Relaxed structures from a DFT study of adsorbed atomic N on the (110) surface of NiAl (Pm-3m); unreconstructed, with the step along [1-11], on the vicinal (5 4 -1) surface with terraces 10.5 Å wide, one N per 9.9 Å of step

They can include metastable forms, forms that only their symmetry keeps from distorting, and reference structures, such as a clean host or a free molecule. Many lattices were held, and may come from another functional.

A slab (46 Al, 1 N and 46 Ni atoms), relaxed in PBEsol with the first 44 atoms held:
93
Lattice="9.9174 0 0 0 10.712 0 0 0 23.7" pbc="T T F"
Al 0.826 6.886 5.491
Ni 3.306 6.886 5.491
Al 5.785 6.886 5.491
Ni 8.264 6.886 5.491
Ni 1.653 9.182 5.932
Al 4.132 9.182 5.932
Ni 6.612 9.182 5.932
Al 9.091 9.182 5.932
Ni 0 0.765 6.374
Al 2.479 0.765 6.374
Ni 4.959 0.765 6.374
Al 7.438 0.765 6.374
Al 0.826 3.061 6.816
Ni 3.306 3.061 6.816
Al 5.785 3.061 6.816
Ni 8.264 3.061 6.816
Ni 1.653 5.356 7.258
Al 4.132 5.356 7.258
Ni 6.612 5.356 7.258
Al 9.091 5.356 7.258
Ni 0 7.651 7.699
Al 2.479 7.651 7.699
Ni 4.959 7.651 7.699
Al 7.438 7.651 7.699
Al 0.826 9.947 8.141
Ni 3.306 9.947 8.141
Al 5.785 9.947 8.141
Ni 8.264 9.947 8.141
Ni 1.653 1.53 8.583
Al 4.132 1.53 8.583
Ni 6.612 1.53 8.583
Al 9.091 1.53 8.583
Ni 0 3.826 9.025
Al 2.479 3.826 9.025
Ni 4.959 3.826 9.025
Al 7.438 3.826 9.025
Al 0.826 6.121 9.466
Ni 3.306 6.121 9.466
Al 5.785 6.121 9.466
Ni 8.264 6.121 9.466
Ni 1.653 8.417 9.908
Al 4.132 8.417 9.908
Ni 6.612 8.417 9.908
Al 9.091 8.417 9.908
Ni 0.001 0.01 10.339
Al 2.475 0 10.345
Ni 4.959 10.703 10.329
Al 7.44 10.703 10.333
Ni 8.261 2.277 10.746
Al 0.827 2.301 10.795
Ni 3.316 2.295 10.753
Al 5.794 2.29 10.757
Ni 1.623 4.592 11.238
Al 4.123 4.6 11.253
Ni 6.602 4.589 11.254
Al 9.084 4.593 11.26
Al 2.465 6.884 11.681
Ni 4.925 6.856 11.71
Al 7.427 6.872 11.693
Ni 9.895 6.875 11.688
Al 0.808 9.191 12.091
Ni 3.28 9.183 12.108
Al 5.77 9.17 12.092
Ni 8.247 9.182 12.1
Ni 6.612 0.745 12.51
Al 4.147 0.754 12.504
Al 9.103 0.77 12.543
Ni 1.652 0.773 12.562
Al 2.527 3.048 12.93
Ni 5.018 3.046 12.925
Al 7.487 3.027 12.922
Ni 0.057 3.104 13.007
Al 0.826 5.434 13.543
Ni 3.264 5.387 13.473
Ni 8.248 5.36 13.496
Al 5.787 5.417 13.57
Ni 1.617 7.737 13.771
Ni 6.587 7.719 13.778
Al 4.106 7.652 13.97
Al 9.065 7.652 13.973
Ni 4.951 9.944 14.195
Ni 9.903 9.943 14.21
Al 2.477 9.91 14.425
Al 7.426 9.911 14.41
Ni 3.347 1.465 14.58
Ni 8.214 1.468 14.621
Al 5.772 1.436 14.847
Al 0.83 1.375 14.918
Ni 6.617 3.653 14.958
Ni 1.792 3.775 15.013
Al 4.18 3.76 15.104
Al 8.958 3.797 15.251
N 0.495 2.898 15.919

A slab (46 Al, 1 N and 46 Ni atoms), relaxed in PBEsol with the first 44 atoms held:
93
Lattice="9.9174 0 0 0 10.712 0 0 0 23.7" pbc="T T F"
Al 0.826 6.886 5.491
Ni 3.306 6.886 5.491
Al 5.785 6.886 5.491
Ni 8.264 6.886 5.491
Ni 1.653 9.182 5.932
Al 4.132 9.182 5.932
Ni 6.612 9.182 5.932
Al 9.091 9.182 5.932
Ni 0 0.765 6.374
Al 2.479 0.765 6.374
Ni 4.959 0.765 6.374
Al 7.438 0.765 6.374
Al 0.826 3.061 6.816
Ni 3.306 3.061 6.816
Al 5.785 3.061 6.816
Ni 8.264 3.061 6.816
Ni 1.653 5.356 7.258
Al 4.132 5.356 7.258
Ni 6.612 5.356 7.258
Al 9.091 5.356 7.258
Ni 0 7.651 7.699
Al 2.479 7.651 7.699
Ni 4.959 7.651 7.699
Al 7.438 7.651 7.699
Al 0.826 9.947 8.141
Ni 3.306 9.947 8.141
Al 5.785 9.947 8.141
Ni 8.264 9.947 8.141
Ni 1.653 1.53 8.583
Al 4.132 1.53 8.583
Ni 6.612 1.53 8.583
Al 9.091 1.53 8.583
Ni 0 3.826 9.025
Al 2.479 3.826 9.025
Ni 4.959 3.826 9.025
Al 7.438 3.826 9.025
Al 0.826 6.121 9.466
Ni 3.306 6.121 9.466
Al 5.785 6.121 9.466
Ni 8.264 6.121 9.466
Ni 1.653 8.417 9.908
Al 4.132 8.417 9.908
Ni 6.612 8.417 9.908
Al 9.091 8.417 9.908
Ni 4.969 0 10.338
Al 7.443 10.705 10.348
Ni 0.014 10.681 10.375
Al 2.483 10.694 10.359
Ni 3.309 2.291 10.743
Ni 8.264 2.304 10.744
Al 0.829 2.28 10.764
Al 5.788 2.313 10.769
Ni 1.618 4.58 11.212
Al 4.124 4.597 11.242
Ni 6.593 4.621 11.239
Al 9.071 4.605 11.247
Al 2.503 6.855 11.627
Ni 4.982 6.869 11.702
Al 7.449 6.892 11.666
Ni 9.906 6.87 11.715
Ni 3.296 9.165 12.144
Al 5.783 9.185 12.116
Ni 8.276 9.165 12.136
Al 0.826 9.146 12.194
Ni 1.629 0.734 12.545
Al 4.105 0.773 12.518
Ni 6.552 0.777 12.513
Al 9.044 0.806 12.497
Al 2.495 3.036 12.929
Ni 0.024 3.063 12.923
Al 7.447 3.076 12.923
Ni 4.96 3.091 12.953
Ni 3.321 5.358 13.446
Al 0.843 5.32 13.513
Ni 8.275 5.443 13.485
Al 5.824 5.39 13.593
Ni 1.896 7.426 13.805
Ni 6.689 7.704 13.788
Al 4.259 7.631 13.975
Al 9.161 7.691 14.006
Ni 4.857 9.985 14.219
Ni 9.676 10.213 14.319
Al 2.387 9.884 14.427
Al 7.298 9.973 14.416
N 0.812 8.721 14.544
Ni 3.254 1.463 14.635
Ni 8.22 1.544 14.622
Al 5.734 1.477 14.852
Al 0.793 1.565 14.853
Ni 1.721 3.703 15.012
Ni 6.669 3.653 15.007
Al 9.092 3.782 15.144
Al 4.135 3.733 15.16

A slab (46 Al, 1 N and 46 Ni atoms), relaxed in PBEsol with the first 44 atoms held:
93
Lattice="9.9174 0 0 0 10.712 0 0 0 23.7" pbc="T T F"
Al 0.826 6.886 5.491
Ni 3.306 6.886 5.491
Al 5.785 6.886 5.491
Ni 8.264 6.886 5.491
Ni 1.653 9.182 5.932
Al 4.132 9.182 5.932
Ni 6.612 9.182 5.932
Al 9.091 9.182 5.932
Ni 0 0.765 6.374
Al 2.479 0.765 6.374
Ni 4.959 0.765 6.374
Al 7.438 0.765 6.374
Al 0.826 3.061 6.816
Ni 3.306 3.061 6.816
Al 5.785 3.061 6.816
Ni 8.264 3.061 6.816
Ni 1.653 5.356 7.258
Al 4.132 5.356 7.258
Ni 6.612 5.356 7.258
Al 9.091 5.356 7.258
Ni 0 7.651 7.699
Al 2.479 7.651 7.699
Ni 4.959 7.651 7.699
Al 7.438 7.651 7.699
Al 0.826 9.947 8.141
Ni 3.306 9.947 8.141
Al 5.785 9.947 8.141
Ni 8.264 9.947 8.141
Ni 1.653 1.53 8.583
Al 4.132 1.53 8.583
Ni 6.612 1.53 8.583
Al 9.091 1.53 8.583
Ni 0 3.826 9.025
Al 2.479 3.826 9.025
Ni 4.959 3.826 9.025
Al 7.438 3.826 9.025
Al 0.826 6.121 9.466
Ni 3.306 6.121 9.466
Al 5.785 6.121 9.466
Ni 8.264 6.121 9.466
Ni 1.653 8.417 9.908
Al 4.132 8.417 9.908
Ni 6.612 8.417 9.908
Al 9.091 8.417 9.908
Ni 0 -0.001 10.338
Al 7.429 0.001 10.341
Al 2.485 10.683 10.371
Ni 4.956 10.689 10.374
Ni 3.298 2.274 10.744
Ni 8.262 2.318 10.731
Al 0.82 2.307 10.756
Al 5.781 2.284 10.769
Ni 1.628 4.606 11.233
Al 4.123 4.571 11.226
Ni 6.583 4.598 11.223
Al 9.084 4.616 11.245
Ni 4.975 6.818 11.705
Ni 0.033 6.884 11.719
Al 2.501 6.866 11.676
Al 7.469 6.873 11.656
Al 5.78 9.136 12.123
Al 0.796 9.212 12.113
Ni 8.242 9.192 12.105
Ni 3.302 9.142 12.211
Ni 6.542 0.737 12.54
Ni 1.588 0.802 12.523
Al 9.036 0.807 12.5
Al 4.083 0.769 12.555
Ni 4.971 3.042 12.948
Al 7.448 3.04 12.915
Ni 0.015 3.097 12.943
Al 2.476 3.056 12.904
Ni 3.311 5.294 13.413
Ni 8.292 5.387 13.457
Al 5.871 5.3 13.551
Al 0.862 5.441 13.584
Ni 6.699 7.624 13.76
Ni 1.692 7.759 13.77
Al 4.338 7.349 14.024
Al 9.132 7.696 13.959
Ni 4.856 9.911 14.22
Ni 9.777 10.073 14.195
N 3.268 8.744 14.401
Al 7.354 9.909 14.4
Al 2.223 10.203 14.52
Ni 8.202 1.511 14.625
Ni 3.241 1.622 14.636
Al 5.714 1.432 14.826
Al 0.722 1.569 14.885
Ni 6.669 3.602 15.017
Ni 1.713 3.721 14.992
Al 4.16 3.793 15.163
Al 9.088 3.785 15.152

A slab (46 Al, 1 N and 46 Ni atoms), relaxed in PBEsol with the first 44 atoms held:
93
Lattice="9.9174 0 0 0 10.712 0 0 0 23.7" pbc="T T F"
Al 0.826 6.886 5.491
Ni 3.306 6.886 5.491
Al 5.785 6.886 5.491
Ni 8.264 6.886 5.491
Ni 1.653 9.182 5.932
Al 4.132 9.182 5.932
Ni 6.612 9.182 5.932
Al 9.091 9.182 5.932
Ni 0 0.765 6.374
Al 2.479 0.765 6.374
Ni 4.959 0.765 6.374
Al 7.438 0.765 6.374
Al 0.826 3.061 6.816
Ni 3.306 3.061 6.816
Al 5.785 3.061 6.816
Ni 8.264 3.061 6.816
Ni 1.653 5.356 7.258
Al 4.132 5.356 7.258
Ni 6.612 5.356 7.258
Al 9.091 5.356 7.258
Ni 0 7.651 7.699
Al 2.479 7.651 7.699
Ni 4.959 7.651 7.699
Al 7.438 7.651 7.699
Al 0.826 9.947 8.141
Ni 3.306 9.947 8.141
Al 5.785 9.947 8.141
Ni 8.264 9.947 8.141
Ni 1.653 1.53 8.583
Al 4.132 1.53 8.583
Ni 6.612 1.53 8.583
Al 9.091 1.53 8.583
Ni 0 3.826 9.025
Al 2.479 3.826 9.025
Ni 4.959 3.826 9.025
Al 7.438 3.826 9.025
Al 0.826 6.121 9.466
Ni 3.306 6.121 9.466
Al 5.785 6.121 9.466
Ni 8.264 6.121 9.466
Ni 1.653 8.417 9.908
Al 4.132 8.417 9.908
Ni 6.612 8.417 9.908
Al 9.091 8.417 9.908
Ni 4.964 -0.001 10.34
Ni 0.01 10.707 10.333
Al 2.492 10.689 10.349
Al 7.444 10.709 10.328
Ni 8.274 2.29 10.75
Al 0.841 2.295 10.766
Ni 3.33 2.263 10.766
Al 5.794 2.295 10.775
Ni 1.622 4.609 11.28
Al 4.107 4.59 11.255
Ni 6.541 4.612 11.28
Al 9.059 4.605 11.255
Al 2.438 6.902 11.664
Ni 4.932 6.883 11.705
Al 7.405 6.889 11.684
Ni 9.859 6.886 11.687
Al 0.81 9.188 12.085
Al 5.764 9.178 12.09
Ni 8.249 9.192 12.092
Ni 3.304 9.13 12.155
Ni 1.666 0.741 12.523
Ni 6.624 0.727 12.512
Al 9.106 0.757 12.521
Al 4.141 0.738 12.559
Ni 0.025 3.045 12.933
Al 2.508 3.024 12.914
Al 7.472 3.028 12.912
Ni 5.012 3.023 12.977
Ni 3.074 5.373 13.365
Ni 8.193 5.392 13.464
Al 0.718 5.414 13.577
Al 5.777 5.415 13.626
Ni 1.589 7.75 13.765
Ni 6.59 7.764 13.755
Al 9.046 7.661 13.98
Al 4.116 7.566 14.185
Ni 4.95 9.914 14.226
Ni 9.912 9.956 14.2
Al 2.484 9.942 14.43
Al 7.441 9.926 14.426
Ni 8.285 1.479 14.618
Ni 3.319 1.575 14.659
Al 0.82 1.436 14.839
Al 5.786 1.424 14.833
N 4.289 5.778 14.828
Ni 1.654 3.636 14.957
Ni 6.688 3.592 14.967
Al 9.082 3.743 15.134
Al 4.119 3.917 15.165

A slab (46 Al, 1 N and 46 Ni atoms), relaxed in PBEsol with the first 44 atoms held:
93
Lattice="9.9174 0 0 0 10.712 0 0 0 23.7" pbc="T T F"
Al 0.826 6.886 5.491
Ni 3.306 6.886 5.491
Al 5.785 6.886 5.491
Ni 8.264 6.886 5.491
Ni 1.653 9.182 5.932
Al 4.132 9.182 5.932
Ni 6.612 9.182 5.932
Al 9.091 9.182 5.932
Ni 0 0.765 6.374
Al 2.479 0.765 6.374
Ni 4.959 0.765 6.374
Al 7.438 0.765 6.374
Al 0.826 3.061 6.816
Ni 3.306 3.061 6.816
Al 5.785 3.061 6.816
Ni 8.264 3.061 6.816
Ni 1.653 5.356 7.258
Al 4.132 5.356 7.258
Ni 6.612 5.356 7.258
Al 9.091 5.356 7.258
Ni 0 7.651 7.699
Al 2.479 7.651 7.699
Ni 4.959 7.651 7.699
Al 7.438 7.651 7.699
Al 0.826 9.947 8.141
Ni 3.306 9.947 8.141
Al 5.785 9.947 8.141
Ni 8.264 9.947 8.141
Ni 1.653 1.53 8.583
Al 4.132 1.53 8.583
Ni 6.612 1.53 8.583
Al 9.091 1.53 8.583
Ni 0 3.826 9.025
Al 2.479 3.826 9.025
Ni 4.959 3.826 9.025
Al 7.438 3.826 9.025
Al 0.826 6.121 9.466
Ni 3.306 6.121 9.466
Al 5.785 6.121 9.466
Ni 8.264 6.121 9.466
Ni 1.653 8.417 9.908
Al 4.132 8.417 9.908
Ni 6.612 8.417 9.908
Al 9.091 8.417 9.908
Ni 0.01 10.71 10.342
Al 2.491 10.709 10.328
Ni 4.974 10.708 10.333
Al 7.456 10.691 10.349
Ni 3.325 2.291 10.749
Al 0.843 2.294 10.775
Al 5.808 2.296 10.767
Ni 8.295 2.264 10.764
Ni 1.596 4.61 11.277
Al 4.114 4.605 11.254
Ni 6.595 4.613 11.278
Al 9.08 4.591 11.253
Al 2.459 6.889 11.681
Ni 4.915 6.892 11.687
Al 7.411 6.906 11.662
Ni 9.904 6.883 11.703
Al 0.819 9.179 12.092
Ni 3.306 9.195 12.093
Al 5.784 9.193 12.086
Ni 8.28 9.138 12.155
Ni 1.679 0.729 12.515
Ni 6.641 0.746 12.525
Al 4.162 0.759 12.525
Al 9.115 0.744 12.56
Al 2.529 3.03 12.912
Ni 5.002 3.047 12.935
Al 7.483 3.027 12.914
Ni 0.073 3.028 12.976
Ni 8.052 5.376 13.36
Ni 3.252 5.394 13.464
Al 0.838 5.42 13.624
Al 5.696 5.417 13.573
Ni 1.653 7.766 13.755
Ni 6.57 7.755 13.764
Al 4.109 7.663 13.979
Al 9.095 7.571 14.179
Ni 0.008 9.919 14.227
Ni 4.975 9.96 14.202
Al 2.503 9.928 14.426
Al 7.463 9.948 14.429
Ni 3.341 1.485 14.623
Ni 8.296 1.582 14.662
Al 0.847 1.431 14.834
Al 5.796 1.442 14.84
N 9.266 5.784 14.823
Ni 1.75 3.602 14.97
Ni 6.634 3.641 14.957
Al 4.143 3.749 15.134
Al 9.099 3.924 15.165
